Computed values

When SrAs3 (space group C2/m) is calculated with r2SCAN+rVV10, the Q_LSP (−ε′/ε″) at 633 nm is 0.00, the spectral reflectance at 633 nm is 37 %, the light transmittance τ_v of a layer of thickness 10 nm under daylight illumination is 36 % and the ΔR between polarizations at 633 nm is 8 points.

We ran r2SCAN on CaPd2Ge2 (space group I4/mmm, #139) and found that its Q_LSP (−ε′/ε″) at 633 nm is 0.53, its spectral reflectance at 633 nm is 57 % and its light transmittance τ_v of a layer of thickness 10 nm under daylight illumination is 47 %.

We ran r2SCAN on CaAs3 (space group C2/m, #12) and found that its Q_LSP (−ε′/ε″) at 633 nm is 0.00, its spectral reflectance at 633 nm is 39 %, its light transmittance τ_v of a layer of thickness 10 nm under daylight illumination is 32 %, its ΔR between polarizations at 633 nm is 8 points, its ⟨ε_2^inter⟩ (λ = 800–2500 nm) is 4.5 and its ⟨σ_abs⟩/V over the 700–1350 nm band for a small sphere in H₂O is 2.1 μm² per μm³.

When BaCu (space group P6_3/mmc, #194) is calculated with r2SCAN, the Q_LSP (−ε′/ε″) at 633 nm is 1.16, the spectral reflectance at 633 nm is 68 % and the light transmittance τ_v of a layer of thickness 10 nm under daylight illumination is 52 %.

When SrSb2SeF (space group C2/m, #12) is calculated with r2SCAN, the Q_LSP (−ε′/ε″) at 633 nm is 0.46, the spectral reflectance at 633 nm is 55 % and the light transmittance τ_v of a layer of thickness 10 nm under daylight illumination is 55 %.

When 1T-TiS2 is calculated with r2SCAN, the Q_LSP (−ε′/ε″) at 633 nm is 0.00, the spectral reflectance at 633 nm is 46 % and the light transmittance τ_v of a layer of thickness 10 nm under daylight illumination is 35 %.

When SrSbSeF (space group C2/m, #12) is calculated with r2SCAN, the Q_LSP (−ε′/ε″) at 633 nm is 0.52, the spectral reflectance at 633 nm is 54 % and the light transmittance τ_v of a layer of thickness 10 nm under daylight illumination is 78 %.

We ran r2SCAN on LuAuGe (space group P6_3mc, #186) and found that its Q_LSP (−ε′/ε″) at 633 nm is 0.00, its spectral reflectance at 633 nm is 52 %, its light transmittance τ_v of a layer of thickness 10 nm under daylight illumination is 14 % and its ΔR between polarizations at 633 nm is 2 points.

When ZrRhP (space group Pnma, #62) is calculated with r2SCAN, the Q_LSP (−ε′/ε″) at 633 nm is 0.00, the spectral reflectance at 633 nm is 56 %, the light transmittance τ_v of a layer of thickness 10 nm under daylight illumination is 20 %, the ΔR between polarizations at 633 nm is 4 points, the ⟨ε_2^inter⟩ (λ = 800–2500 nm) is 25.3 and the ⟨σ_abs⟩/V over the 700–1350 nm band for a small sphere in H₂O is 2.7 μm² per μm³.

We ran r2SCAN on half-Heusler YPtBi and found that its Q_LSP (−ε′/ε″) at 633 nm is 0.00, its spectral reflectance at 633 nm is 49 %, its light transmittance τ_v of a layer of thickness 10 nm under daylight illumination is 21 % and its ΔR between polarizations at 633 nm is 0 points.

When CsCuZrTe3 (space group Cmcm, #63) is calculated with r2SCAN+rVV10, the Q_LSP (−ε′/ε″) at 633 nm is 0.00, the spectral reflectance at 633 nm is 39 %, the light transmittance τ_v of a layer of thickness 10 nm under daylight illumination is 42 % and the ΔR between polarizations at 633 nm is 20 points.

When HfPdSi (space group Pnma) is calculated with r2SCAN, the Q_LSP (−ε′/ε″) at 633 nm is 0.00, the spectral reflectance at 633 nm is 57 %, the light transmittance τ_v of a layer of thickness 10 nm under daylight illumination is 21 %, the ΔR between polarizations at 633 nm is 6 points, the ⟨ε_2^inter⟩ (λ = 800–2500 nm) is 27.9 and the ⟨σ_abs⟩/V over the 700–1350 nm band for a small sphere in H₂O is 3.2 μm² per μm³.